Simulation summary

Within r2SCAN + transition-state theory, H interstitial in amorphous InGaZnO₄ (independent structural model 1 with 168 atoms) (remark: a learned potential made the glass; the activation energy is too high, to judge by measurements) is found to have an activation energy of the defect's diffusivity (charge +1, 100 to 400 °C) of 1.13 eV and a log10 of the diffusivity's Arrhenius prefactor in cm²/s (charge +1, 100 to 400 °C) of -1.2.